Calculated properties

We ran r²SCAN+rVV10 on HIO3 in No. 19 and found that its lattice vibrational free energy at 600 K is 2 meV/atom.
We ran DFT-r2SCAN on SrN in C2/m and found that its lattice vibrational free energy at 298 K is 5 meV/atom.
We ran DFT-r2SCAN on AgAsO2 in No. 5 and found that its lattice vibrational free energy at 298 K is 8 meV/atom.
When BaGa2Se4 in I422 is calculated with r²SCAN+rVV10, the lattice vibrational free energy at 200 K is -4 meV/atom.
When Bi6PbTe10 in No. 166 is calculated with r²SCAN+rVV10, the lattice vibrational free energy at 50 K is 13 meV/atom, the lattice vibrational free energy at 100 K is 3 meV/atom, the lattice vibrational free energy at 200 K is -31 meV/atom, the lattice vibrational free energy at 298 K is -78 meV/atom, the lattice vibrational free energy at 600 K is -267 meV/atom and the lattice vibrational free energy at 1000 K is -577 meV/atom.